Calculated properties

Formula, Space group, Case, Method, Remark, net spin moment [μB per atom]
MnNiCl4, No. 65, shear strain of +0.75% between the [001] and [010] directions, PBEsol+U, -, 0.50
La4PdNiO8, No. 12, P = 4.5 GPa, HSE06, not the ground state, 0.14